Crystal  Space group  System  Method  Remark  Mean atomic volume [Å3/atom]
Lu5Se4O  #139  -  PBEsol  -  20.0
Hg3Mg2Te5  #166  -  PBEsol  -  26.9
MgLa4Ag2Zn  #166  +0.5% strain applied along the [0001] axis  PBEsol  -  26.9
CoPt6In  P4/mmm  +1% biaxial strain in the (001) plane  MACE-MPA-0 (machine-learned potential)  not the ground state  15.7
Ir2Co2PtAl5  C2/m  -  PBEsol  -  12.9
CH8N4O4S  P-1  at 2 GPa  r2SCAN+D3(BJ)  -  7.8
Ag2TcF6  #164  -  WC  -  12.7
HgSnS2  #38  -  rev-vdW-DF2  -  23.8